GaInZn$_2$Sr in #107, (100) slab, 4.4 Å thick film by LDA (remark: doubtful: it includes the strain energy of another functional's geometry) => γ$_{surf}$ 1.09 J/m²